Simulation summary

cubic ZrAl3, at 3 GPa by DFT-LDA (remark: without LO-TO splitting) → highest zone-center phonon 347 cm-1
MgLi2SnTe4 (I-4), at 2 GPa by hybrid DFT (HSE06) → theoretical smallest direct gap 2.259 eV
Ba2CuAuO4 (#123) by DFT (r2SCAN) → volume 16.9 Å³/atom
NaAgCdSiS2Se2 (#1) by TASK → theoretical band gap 2.56 eV
Sr2Ni2GaGe (#99) by optB86b-vdW → formation energy -0.45 eV/atom
In4SSe5 (#12) by r²SCAN+D3(BJ) (remark: doubtful: it includes the strain energy of another functional's geometry) → formation energy -0.64 eV/atom
Sr3Ag2Mg2P4 (#164) by DFT (r2SCAN) → lattice constant a 4.364 Å, lattice constant c 15.57 Å, density 4.208 g/cm³, mean distance to the nearest neighbour 2.743 Å
SrZn2Cl5F (#8) by AM05 (remark: doubtful: it includes the strain energy of another functional's geometry) → energy of mixing from SrZn2F6 and SrZn2Cl6 in the C2/m structure 36.48 meV/atom
Au2InAlS2Se2 (C2), -3% biaxial strain in the (010) plane, other dimensions held by DFT (r2SCAN) → mean electronic relative permittivity 7.188, long-wavelength refractive index (mean over directions) 2.681
TiAg2In (#10) by vdW-DF → density of states within about 0.2 eV of the Fermi level 0.791 states/eV per atom, mean Fermi velocity 3.016 10⁵ m/s
YInO2S (P4mm) by DFT (PBEsol) → formation energy -2.26 eV/atom
pyrite-type RuTe2 by DFT (r2SCAN) → shear modulus (Hill average) 85.40 GPa, Young's modulus (Hill average) 207.2 GPa, elastic constant C11 265.6 GPa, elastic constant C12 47.95 GPa, elastic constant C44 72.55 GPa